DFT results

Q: What does optB86b-vdW on r2SCAN geometries give for Al impurity in niobium(IV) carbide in Fm-3m (rich limits set by the pure elements or spontaneous vacancies, ignoring other compounds) (remark: not checked against measurements; this route is in doubt)?
A: The equilibrium interstitial diffusion activation energy Q in the Nb-rich limit, measured from its lowest-energy site is 8.55 eV and the equilibrium interstitial diffusion activation energy Q in the C-rich limit, measured from its lowest-energy site is 8.68 eV.

Q: What does PBEsol on r2SCAN+rVV10 geometries give for a freestanding HfO2 membrane with (111) faces and 5 cation layers, derived from the centrosymmetric Pbcn polymorph (indexed on a 4.9 × 5.7 × 5.2 Å cell, bare) (remark: not checked against measurements)?
A: The surface energy γ (mean of both faces) is 1.37 J/m2, the energy measured from that of the bulk P21/c monoclinic structure is 544.9 meV per cation, the parent bulk phase energy with the monoclinic (P21/c) bulk set to zero is 133.1 meV per cation and the magnitude of the vacuum potential step across the slab is 0.00 eV.

Task: estimate the RPBE//rev-vdW-DF2 result for Al(CH3)3(ads) on (Al,Ni)-terminated NiAl(110) with CO(ads) already present at 4.3 nm⁻² (0.94 nm² cell) (remark: the same calculation in rev-vdW-DF2 missed its lab check on clean surfaces).
Answer: ΔE_ads (negative for stable adsorption) 0.42 eV and ΔE_ads relative to the clean surface (positive = weaker adsorption) 0.37 eV

Q: What does rev-vdW-DF2 give for Ru(C2H5)Cp(CO)2 adsorbed on Ru(0001) precovered with 5.0 C2H5 per nm² (1.59 nm² cell) (remark: this method missed its lab check on clean surfaces; the layer rearranges into a higher form than its reference, and a lower one may exist; the search may have missed a lower arrangement of the layer)?
A: The ΔE_ads (negative for stable adsorption) is -1.13 eV.

Task: estimate the PBEsol result for La/Nb co-substituted Pca2₁ HfO2 (La on 12.5% of cation sites, Nb on 12.5% of cation sites) (stress-free, one quasi-random Hf24La4Nb4O64 cell, uniform polarization reversal with the polar and spacer layers swapping roles) (remark: not checked against measurements).
Answer: ferroelectric switching energy barrier 24.8 meV per formula unit, ΔE(reversed − initial), same dopant site occupancy -12.4 meV per formula unit and spontaneous polarisation along c, taken as half the switched charge 49.3 μC cm⁻²

Q: What does ωB97M-V/SMD//B3LYP-D4 give for the aqueous cleavage of the Zn-O bond of Zn(OH)(H2O)2-OSn(OH)3 (a cluster model of an oxide of In, Ga, Zn or Sn, such as IGZO or ITO) by oxalic acid (3 further explicit waters, etchant at 1 mol/L, a path on which the metal first binds the new group) (remark: this method missed its lab check; includes the metal's uptake of water; the metal may hold too few waters; forms with a further bridge, which can be much lower, were left out)?
A: The ΔG_RC relative to isolated reactants (T = 25 °C) is -119.9 kJ mol⁻¹, the ΔG‡(TS1) vs. separated reactants (Zn–O formation, 25 °C) is -109.9 kJ mol⁻¹, the G_rel of the 1st intermediate (intact bond, new metal-bound group other than H2O, T = 25 °C, referenced to separated reactants) is -145.2 kJ mol⁻¹, the ΔG of the second intermediate vs. separated reactants (bond intact, new ligand other than H2O on the metal, 25 °C) is -131.5 kJ mol⁻¹, the ΔG(TS3, Zn–O cleavage) vs. separated reactants at 25 °C is -117.8 kJ mol⁻¹ and the relative Gibbs energy of the post-reaction complex (25 °C, separated reactants as zero) is -122.6 kJ mol⁻¹.

Q: What does r2SCAN + Landauer transport give for Cl at the Σ9 (221)[1-10] symmetric tilt grain boundary in fcc Ir (substituting for Ir, 1.13 solute atoms per nm²) (remark: this method missed its lab check on pure metals' clean boundaries; may not be converged)?
A: The solute-induced increase in specific grain boundary resistance is 0.047 fΩ m², the RA product is 0.681 fΩ m², the mean electron reflectivity is 57.1 % and the specific Landauer conductance (per unit area) is 0.8389 ×10¹⁵ S/m².

Q: What does HSE06-D3(BJ)//r2SCAN+rVV10 give for the reaction Si3H8(g) → Si2H5* + SiH3* (dissociative adsorption) at the two atoms of one dimer (bare Si and bare Si) on Cl-terminated Si(001)-2×1 (except at the reaction site) (2.36 nm² cell) (remark: r2SCAN+rVV10 missed its lab check on barriers)?
A: The barrier height ΔE‡ referenced to the adsorbed reactant state is 0.32 eV, the transition state energy E_TS referenced to the non-interacting reactants is -0.63 eV, the ΔE‡_rev is 2.35 eV and the overall energy barrier (largest rise from any state to a subsequent one) is 0.32 eV.

Task: estimate the RPBE result for S on Si's site in fluorite-type CoSi2 in Fm-3m (remark: not checked against measurements).
Answer: relaxation volume 0.6 Å3, slope of the defect formation energy versus biaxial strain in the (001) plane (tensile positive) -5 meV/% and strain coefficient of the formation energy for uniaxial stress along [100], tension positive -1 meV/%

Q: What does r2SCAN-D4//PBE0-D3(BJ) give for the gas-phase reaction Nb(NtBu)(NEt2)3 → Nb(NtBu)(NHEt)(NEt2)2 + C2H4 (remark: not checked against measurements)?
A: The ΔH(298 K) of reaction is 83.7 kJ mol⁻¹.

Task: estimate the r2SCAN result for the Σ51 (551)[1-10] symmetric tilt grain boundary in fcc Au (remark: a lower structure may exist).
Answer: nearest-neighbor Au-Au distance (shortest) 2.68 angstrom

Q: What does rev-vdW-DF2 give for Mo(HCl)(NH)Cl4 adsorbed on the Mo/N-terminated (001) surface of β-Mo2N?
A: The minimum Mo(ads)-Mo(surf) bond distance is 2.67 angstrom, the minimum bond length from adsorbed-species chlorine to surface molybdenum is 2.43 angstrom, the minimum bond length from adsorbed-species nitrogen to surface molybdenum is 2.06 angstrom, the longest molybdenum-chlorine bond length in the adsorbate is 2.70 angstrom, the Cl–H bond length in the adsorbate is 1.40 angstrom and the Mo–N bond length in the adsorbate is 2.02 angstrom.